Simulation summary

- Cu (Fm$\bar{3}$m, #225), Ru-P pair (Ru on Cu's site and P on Cu's site), supercell, N$_{sites}$ = 108: RPBE on rescaled r2SCAN geometries (remark: not checked against measurements; only an order of magnitude, with no vibrational entropy) log₁₀ K$_{pair}$ at 100 °C (dilute-limit equilibrium ratio of pair concentration to the product of isolated-solute concentrations, all per host atom) 6.2, log₁₀ K$_{pair}$ at 400 °C (dilute-limit equilibrium ratio of pair concentration to the product of isolated-solute concentrations, all per host atom) 3.9
- Al (Fm$\bar{3}$m, #225), Ta-O pair (Ta on Al's site and interstitial O), supercell, N$_{sites}$ = 108: r2SCAN meta-GGA (remark: not checked against measurements; the interaction reaches far, so further shells and periodic images may matter; only an order of magnitude, with no vibrational entropy) log₁₀ K$_{pair}$ at 100 °C (dilute-limit equilibrium ratio of pair concentration to the product of isolated-solute concentrations, all per host atom) 2.2, log₁₀ K$_{pair}$ at 400 °C (dilute-limit equilibrium ratio of pair concentration to the product of isolated-solute concentrations, all per host atom) 1.7
- CuAl$_{2}$ (I4/mcm, #140), F-O pair (interstitial F and interstitial O), modelled in a 96-site supercell of the θ phase: PBEsol on rescaled r2SCAN geometries (remark: not checked against measurements; only an order of magnitude, with no vibrational entropy) log₁₀ K$_{pair}$ at 100 °C (dilute-limit equilibrium ratio of pair concentration to the product of isolated-solute concentrations, all per host atom) 4.7, log₁₀ K$_{pair}$ at 400 °C (dilute-limit equilibrium ratio of pair concentration to the product of isolated-solute concentrations, all per host atom) 2.9